| formula | symmetry | case | method | result |
|---|---|---|---|---|
| MoPdNi2Ge2 | P4mm | -0.5% uniaxial strain along [001] | DFT-r2SCAN | strain averaged over the two transverse directions 0.206 % |
| Ta₂WMoN₄ | P3m1, no. 156 | - | DFT-PBEsol | lowest ω_opt(Γ) (< 0 if imaginary) 97.31 cm-1 |
| W₂MoPd | P4/mmm, no. 123 | - | DFT-HSE06 | lowest ω_opt(Γ) (< 0 if imaginary) 119.9 cm-1 |
| GeSbS₃ | R3̄, no. 148 | - | HSE06+D3(BJ) | cell volume per atom 23 Å³ per atom |
| YCuOTe | P4/nmm, no. 129 | at 5 GPa | DFT-r2SCAN | theoretical bandgap energy 1.7 eV |
| Al3N2P | P3m1 | - | DFT-PBEsol | cell volume per atom 13 Å³ per atom |
| W₂Si | I4/mcm, no. 140 | - | DFT-r2SCAN | electronic density of states near the Fermi level (within about 0.2 eV) 0.562 states/eV per atom; Drude ħω_p (rms average over x, y and z) 5.635 eV; in-plane Drude plasma frequency 4.853 eV; unscreened plasma frequency along c 6.939 eV; (ρλ)_avg over directions 9.512 10⁻¹⁶ Ω m²; basal-plane resistivity scaling figure of merit (ρ_0λ) 12.69 10⁻¹⁶ Ω m² |
| tantalum diarsenide (TaAs₂) | C2/m, no. 12 | - | DFT-HSE06 | theoretical bandgap energy 0.0 eV |
| CoIrF₆ | R3̄, no. 148 | at 3 GPa | PBEsol+SOC | maximum site-projected spin moment 2.713 Bohr magnetons; maximum on-site orbital magnetic moment (absolute value) 0.221 Bohr magnetons |
| Sn₃Si₅GeC₃ | Cm, no. 8 | +1.5% biaxial strain in the (001) plane | HISS+SOC | theoretical bandgap energy 0.6 eV |
| Au₂Cu | P1̄, no. 2 | - | PBEsol+D3(BJ) | electronic density of states near the Fermi level (within about 0.4 eV) 0.283 states/eV per atom |
| Cs₂InCl₅ | I4mm, no. 107 | - | r2SCAN+D4 | lowest ω_opt(Γ) (< 0 if imaginary) 31.34 cm-1; mean electronic dielectric constant ε_∞ 2.524; static refractive index n(0) averaged over directions 1.589; optical birefringence (extraordinary minus ordinary) -0.036 |